ωB97M-V//ωB97X-D3(BJ) run on gaseous PtCl2⁺, quartet, cation of: platinum dichloride finished: ΔE_elec (doublet − quartet) = 0.15 eV
B2GP-PLYP-D3(BJ)//ωB97X-D3(BJ) run on gaseous MoCpCl⁺, quartet, cation of: chloro(cyclopentadienyl)molybdenum (remark: the doublet is spin-contaminated, so the true gap may differ much) finished: ΔE_elec (doublet − quartet) = 0.55 eV
r2SCAN-D4//ωB97X-D3(BJ) run on gaseous IrHCl2⁺, quartet, cation of: dichlorohydridoiridium (remark: the doublet is spin-contaminated, so the true gap may differ much) finished: ΔE_elec (doublet − quartet) = 0.16 eV
B2GP-PLYP-D3(BJ)//ωB97X-D3(BJ) run on gaseous Co(NMe2)⁻, quartet, anion of: (dimethylamido)cobalt (remark: the doublet is spin-contaminated, so the true gap may differ much) finished: ΔE_elec (doublet − quartet) = 0.10 eV
PBE0-D3(BJ)//ωB97X-D3(BJ) run on gaseous W(NtBu)⁻, quartet, anion of: (tert-butylimido)tungsten (remark: the doublet is spin-contaminated, so the true gap may differ much) finished: ΔE_elec (doublet − quartet) = 0.30 eV
PBE0-D3(BJ)//ωB97X-D3(BJ) run on gaseous Rh(OAc)⁻, quartet, anion of: (acetato)rhodium (remark: the doublet is spin-contaminated, so the true gap may differ much; a ground state's spin is unsure) finished: ΔE_elec (doublet − quartet) = 0.12 eV
ωB97M-V//ωB97X-D3(BJ) run on gaseous NBr⁻, quartet, in loosely held pieces, anion of: nitrogen monobromide finished: ΔE_elec (doublet − quartet) = 0.33 eV
ωB97M-V//ωB97X-D3(BJ) run on gaseous WCl2Br2⁻, quartet, anion of: dibromodichlorotungsten (remark: the doublet is spin-contaminated, so the true gap may differ much) finished: ΔE_elec (doublet − quartet) = 0.31 eV
PBE0-D3(BJ)//ωB97X-D3(BJ) run on gaseous MoH4⁻, quartet, anion of: molybdenum tetrahydride finished: ΔE_elec (doublet − quartet) = 0.50 eV
PBE0-D3(BJ)//ωB97X-D3(BJ) run on gaseous Mo(acac)2⁺, quartet, cation of: bis(acetylacetonato)molybdenum finished: ΔE_elec (doublet − quartet) = 0.56 eV
B2GP-PLYP-D3(BJ)//ωB97X-D3(BJ) run on gaseous CoOCl2, name: dichlorooxocobalt (remark: the doublet is spin-contaminated, so the true gap may differ much) finished: ΔE_elec (doublet − quartet) = 0.56 eV
r2SCAN-D4//ωB97X-D3(BJ) run on gaseous CoOF⁺, quartet, cation of: fluorooxocobalt (remark: the doublet is spin-contaminated, so the true gap may differ much; a ground state's spin is unsure) finished: ΔE_elec (doublet − quartet) = 0.61 eV
B2GP-PLYP-D3(BJ)//ωB97X-D3(BJ) run on gaseous Ru(NH2)2⁻, quartet, anion of: diamidoruthenium (remark: a structure keeps a stray imaginary mode) finished: ΔE_elec (doublet − quartet) = 0.23 eV
PBE0-D3(BJ)//ωB97X-D3(BJ) run on gaseous Fe(CO)3(NMe3)⁺, quartet, cation of: tricarbonyl(trimethylamine)iron (remark: a ground state's spin is unsure) finished: ΔE_elec (doublet − quartet) = 0.17 eV
B2GP-PLYP-D3(BJ)//ωB97X-D3(BJ) run on gaseous WCp(CO)2, name: dicarbonyl(cyclopentadienyl)tungsten (remark: a ground state's spin is unsure) finished: ΔE_elec (doublet − quartet) = -0.10 eV
PBE0-D3(BJ)//ωB97X-D3(BJ) run on gaseous RhOBr⁻, quartet, anion of: bromooxorhodium (remark: the doublet is spin-contaminated, so the true gap may differ much) finished: ΔE_elec (doublet − quartet) = 0.27 eV
PBE0-D3(BJ)//ωB97X-D3(BJ) run on gaseous Ni(OH)2⁺, quartet, cation of: dihydroxonickel (remark: the doublet is spin-contaminated, so the true gap may differ much) finished: ΔE_elec (doublet − quartet) = 0.42 eV
ωB97M-V//ωB97X-D3(BJ) run on gaseous WCl3(OH)⁻, quartet, anion of: trichloro(hydroxo)tungsten (remark: the doublet is spin-contaminated, so the true gap may differ much) finished: ΔE_elec (doublet − quartet) = 0.28 eV
r2SCAN-D4//ωB97X-D3(BJ) run on gaseous TaI2, name: tantalum diiodide (remark: the doublet is spin-contaminated, so the true gap may differ much; a ground state's spin is unsure) finished: ΔE_elec (doublet − quartet) = 0.22 eV
B2GP-PLYP-D3(BJ)//ωB97X-D3(BJ) run on gaseous WSCl, name: chlorosulfidotungsten (remark: the doublet is spin-contaminated, so the true gap may differ much) finished: ΔE_elec (doublet − quartet) = 0.43 eV
ωB97M-V//ωB97X-D3(BJ) run on gaseous Co(SiH3)⁺, quartet, cation of: (silyl)cobalt (remark: the doublet is spin-contaminated, so the true gap may differ much) finished: ΔE_elec (doublet − quartet) = 0.26 eV
B2GP-PLYP-D3(BJ)//ωB97X-D3(BJ) run on gaseous RuI(CO), name: carbonyliodoruthenium (remark: a ground state's spin is unsure) finished: ΔE_elec (doublet − quartet) = -0.02 eV
PBE0-D3(BJ)//ωB97X-D3(BJ) run on gaseous WS2⁻, quartet, anion of: tungsten disulfide (remark: the doublet is spin-contaminated, so the true gap may differ much) finished: ΔE_elec (doublet − quartet) = 0.37 eV
ωB97M-V//ωB97X-D3(BJ) run on gaseous MoCpCl2, name: dichloro(cyclopentadienyl)molybdenum (remark: the doublet is spin-contaminated, so the true gap may differ much) finished: ΔE_elec (doublet − quartet) = 0.21 eV